Computed values

Calculations on a P-on-S substitution (site 1 of 2) in GeSSe [P3m1] (5.56% P-doped) with vdW-DF-C09 yield a density of states within about 0.4 eV of the Fermi level of 0.246 states/eV per atom.
With LAK, we obtain for moncheite (PtTe2) (remark: doubtful) a density of states within about 0.4 eV of the Fermi level of 0.336 states/eV per atom.